Computed values

amorphous gallium zinc oxide with an atomic Ga:Zn ratio of 1:5, O atom (bonded to 4 Zn at 1.96 to 2.06 Å) (the higher in coupling of 2 such), defect-free, quenched sample 5 / LAK on r2SCAN geometries (remark: such values missed their lab check; a learned potential made the glass) / quadrupole coupling C_Q of ¹⁷O: 2.52 MHz
Si(100)-(2×1), with one Cl on each dimer atom, etch step (*O)2(*SiCl)SiCl + Cl2(g) → (*O)2SiCl2 + *SiCl2 (Cl2 breaking the Si-Si dimer bond; O inserted in two of its back bonds), 1.18 nm² cell / HSE06-D3(BJ)//r2SCAN+rVV10 (remark: r2SCAN+rVV10 missed its lab check on barriers; a lower path may exist) / activation barrier (from the adsorbed state): 0.97 eV / transition-state energy (relative to the separated reactants): 0.78 eV / reverse barrier: 3.56 eV / overall barrier (largest rise from any state to a later one): 0.97 eV
reaction Mo((CH3)3CN)2(N(CH3)2)2(g) + 2 SiH3CH3(g) → MoSi2(s) + 2 (CH3)3CNH2(g) + 2 CH3NCH2(g) + C2H4(g) + 3 H2(g) / optB88-vdW//rev-vdW-DF2 (remark: this method missed its lab check, putting depositions too far uphill) / electronic reaction energy: 1.63 eV / reaction free energy with each gas at 1 bar (200 °C): -1.65 eV / reaction free energy with each gas at 1 bar (300 °C): -2.28 eV / reaction free energy with each gas at 1 bar (400 °C): -2.92 eV
rhombohedral lanthanum aluminum oxide, vanadium substitutional on aluminum, net spin 0 μB at charge +2 and 1 μB at charge +1 / r²SCAN (remark: such values missed their lab check) / emission width at 0 K (electron capture at charge +2): 0.49 eV